[SG4] Al2Cu3Ge (space group R-3m): energy of formation = -0.03 eV/atom
[PBEsol] FeMnO3 (space group #148) (remark: without LO-TO splitting): top optical phonon = 609 cm-1